Calculated properties

1. SrNiSn₂ [R3̄m, #166]: DFT (r2SCAN) plasma frequency 4.43 eV, rms Fermi velocity 7.39 ×10⁵ m/s, resistivity times mean free path 18.8 ×10⁻¹⁶ Ω m², lowest plasma frequency 3.38 eV, highest plasma frequency 4.87 eV, resistivity times mean free path along best axis 15.8 ×10⁻¹⁶ Ω m²
2. ScPd₂ [C2/m, #12]: DFT (r2SCAN) plasma frequency 4.18 eV, rms Fermi velocity 5.11 ×10⁵ m/s, resistivity times mean free path 15.7 ×10⁻¹⁶ Ω m², lowest plasma frequency 3.92 eV, highest plasma frequency 4.60 eV, resistivity times mean free path along best axis 13.2 ×10⁻¹⁶ Ω m²
3. Sr₂InGa [P4/mmm, #123]: DFT (r2SCAN) plasma frequency 1.49 eV, rms Fermi velocity 3.72 ×10⁵ m/s, resistivity times mean free path 91.6 ×10⁻¹⁶ Ω m², lowest plasma frequency 1.46 eV, highest plasma frequency 1.50 eV, resistivity times mean free path along best axis 88.5 ×10⁻¹⁶ Ω m²
4. Mg₈Pd₂Zn [Cm, #8]: DFT (r2SCAN) plasma frequency 5.68 eV, rms Fermi velocity 8.48 ×10⁵ m/s, resistivity times mean free path 13.7 ×10⁻¹⁶ Ω m², lowest plasma frequency 4.95 eV, highest plasma frequency 6.02 eV, resistivity times mean free path along best axis 12.0 ×10⁻¹⁶ Ω m²
5. YNi₅Ge₂ [Immm, #71]: DFT (r2SCAN) plasma frequency 3.09 eV, rms Fermi velocity 2.87 ×10⁵ m/s, resistivity times mean free path 17.4 ×10⁻¹⁶ Ω m², lowest plasma frequency 2.82 eV, highest plasma frequency 3.27 eV, resistivity times mean free path along best axis 15.3 ×10⁻¹⁶ Ω m²
6. SrCaAu4 [Immm]: DFT (r2SCAN) plasma frequency 5.06 eV, rms Fermi velocity 9.10 ×10⁵ m/s, resistivity times mean free path 18.2 ×10⁻¹⁶ Ω m², lowest plasma frequency 4.19 eV, highest plasma frequency 5.67 eV, resistivity times mean free path along best axis 14.7 ×10⁻¹⁶ Ω m²
7. Ba₂Ga₃Al₅ [P4̄m2, #115]: DFT (r2SCAN) plasma frequency 3.51 eV, rms Fermi velocity 6.96 ×10⁵ m/s, resistivity times mean free path 29.8 ×10⁻¹⁶ Ω m², lowest plasma frequency 1.83 eV, highest plasma frequency 4.10 eV, resistivity times mean free path along best axis 22.4 ×10⁻¹⁶ Ω m²
8. La2MnZn3Ge4 [P-4m2]: DFT (r2SCAN) plasma frequency 3.22 eV, rms Fermi velocity 4.51 ×10⁵ m/s, resistivity times mean free path 25.7 ×10⁻¹⁶ Ω m², lowest plasma frequency 1.39 eV, highest plasma frequency 3.82 eV, resistivity times mean free path along best axis 19.3 ×10⁻¹⁶ Ω m²
9. TiRh₄Ga₃ [P4/mmm, #123]: DFT (r2SCAN) plasma frequency 3.77 eV, rms Fermi velocity 4.28 ×10⁵ m/s, resistivity times mean free path 15.9 ×10⁻¹⁶ Ω m², lowest plasma frequency 2.81 eV, highest plasma frequency 5.18 eV, resistivity times mean free path along best axis 8.86 ×10⁻¹⁶ Ω m²
10. V₅Si₃N [P6₃/mcm, #193]: DFT (r2SCAN) plasma frequency 2.82 eV, rms Fermi velocity 2.35 ×10⁵ m/s, resistivity times mean free path 15.6 ×10⁻¹⁶ Ω m², lowest plasma frequency 2.70 eV, highest plasma frequency 3.04 eV, resistivity times mean free path along best axis 13.3 ×10⁻¹⁶ Ω m²
11. MnFePd₆ [P4/mmm, #123]: DFT (r2SCAN) plasma frequency 5.50 eV, rms Fermi velocity 5.14 ×10⁵ m/s, resistivity times mean free path 10.7 ×10⁻¹⁶ Ω m², lowest plasma frequency 5.45 eV, highest plasma frequency 5.53 eV, resistivity times mean free path along best axis 10.4 ×10⁻¹⁶ Ω m²
12. La₆Sn₂C [Fm3̄m, #225]: DFT (r2SCAN) plasma frequency 2.45 eV, rms Fermi velocity 3.22 ×10⁵ m/s, resistivity times mean free path 28.7 ×10⁻¹⁶ Ω m²
13. Y₃NiIr₂In₃ [P6̄2m, #189]: DFT (r2SCAN) plasma frequency 3.76 eV, rms Fermi velocity 4.55 ×10⁵ m/s, resistivity times mean free path 17.6 ×10⁻¹⁶ Ω m², lowest plasma frequency 2.87 eV, highest plasma frequency 5.10 eV, resistivity times mean free path along best axis 10.5 ×10⁻¹⁶ Ω m²
14. Zr2Cr4Ga3N3 [C2/c]: DFT (r2SCAN) plasma frequency 1.64 eV, rms Fermi velocity 1.44 ×10⁵ m/s, resistivity times mean free path 30.3 ×10⁻¹⁶ Ω m², lowest plasma frequency 0.88 eV, highest plasma frequency 1.91 eV, resistivity times mean free path along best axis 22.5 ×10⁻¹⁶ Ω m²
15. HfCoIn [P6̄2m, #189]: DFT (r2SCAN) plasma frequency 2.16 eV, rms Fermi velocity 2.17 ×10⁵ m/s, resistivity times mean free path 26.2 ×10⁻¹⁶ Ω m², lowest plasma frequency 1.82 eV, highest plasma frequency 2.73 eV, resistivity times mean free path along best axis 19.1 ×10⁻¹⁶ Ω m²
16. TiNbGaAl [Pmmm]: DFT (r2SCAN) plasma frequency 5.25 eV, rms Fermi velocity 5.62 ×10⁵ m/s, resistivity times mean free path 10.7 ×10⁻¹⁶ Ω m², lowest plasma frequency 5.05 eV, highest plasma frequency 5.46 eV, resistivity times mean free path along best axis 9.61 ×10⁻¹⁶ Ω m²
17. Mg₄IrPdGe₂ [P6̄m2, #187]: DFT (r2SCAN) plasma frequency 4.64 eV, rms Fermi velocity 9.35 ×10⁵ m/s, resistivity times mean free path 21.7 ×10⁻¹⁶ Ω m², lowest plasma frequency 0.69 eV, highest plasma frequency 5.66 eV, resistivity times mean free path along best axis 14.6 ×10⁻¹⁶ Ω m²
18. MgPdIn₃ [P2₁/c, #14]: DFT (r2SCAN) plasma frequency 5.92 eV, rms Fermi velocity 8.88 ×10⁵ m/s, resistivity times mean free path 13.3 ×10⁻¹⁶ Ω m², lowest plasma frequency 5.54 eV, highest plasma frequency 6.24 eV, resistivity times mean free path along best axis 12.0 ×10⁻¹⁶ Ω m²
19. Fe2Rh6Pd [C2/m]: DFT (r2SCAN) plasma frequency 2.71 eV, rms Fermi velocity 1.95 ×10⁵ m/s, resistivity times mean free path 14.3 ×10⁻¹⁶ Ω m², lowest plasma frequency 2.44 eV, highest plasma frequency 3.03 eV, resistivity times mean free path along best axis 11.5 ×10⁻¹⁶ Ω m²
20. ScCu₂Sn₂ [I4/mmm, #139]: DFT (r2SCAN) plasma frequency 4.19 eV, rms Fermi velocity 6.94 ×10⁵ m/s, resistivity times mean free path 20.6 ×10⁻¹⁶ Ω m², lowest plasma frequency 4.18 eV, highest plasma frequency 4.20 eV, resistivity times mean free path along best axis 18.2 ×10⁻¹⁶ Ω m²
21. Sr₂AgZn₄Si₃ [P4̄m2, #115]: DFT (r2SCAN) plasma frequency 4.29 eV, rms Fermi velocity 6.90 ×10⁵ m/s, resistivity times mean free path 19.5 ×10⁻¹⁶ Ω m², lowest plasma frequency 2.78 eV, highest plasma frequency 4.87 eV, resistivity times mean free path along best axis 15.2 ×10⁻¹⁶ Ω m²
22. Hf4ON [I41md]: DFT (r2SCAN) plasma frequency 3.61 eV, rms Fermi velocity 4.52 ×10⁵ m/s, resistivity times mean free path 17.6 ×10⁻¹⁶ Ω m², lowest plasma frequency 2.90 eV, highest plasma frequency 4.72 eV, resistivity times mean free path along best axis 10.3 ×10⁻¹⁶ Ω m²
23. V₂Pd₉Cu [P4/mmm, #123]: DFT (r2SCAN) plasma frequency 3.35 eV, rms Fermi velocity 2.42 ×10⁵ m/s, resistivity times mean free path 11.6 ×10⁻¹⁶ Ω m², lowest plasma frequency 2.03 eV, highest plasma frequency 3.85 eV, resistivity times mean free path along best axis 9.16 ×10⁻¹⁶ Ω m²
24. Ba₆RhTe₂I₃ [C2/m, #12]: r2SCAN+rVV10 plasma frequency 1.08 eV, rms Fermi velocity 1.70 ×10⁵ m/s, resistivity times mean free path 76.7 ×10⁻¹⁶ Ω m², lowest plasma frequency 0.91 eV, highest plasma frequency 1.17 eV, resistivity times mean free path along best axis 61.3 ×10⁻¹⁶ Ω m²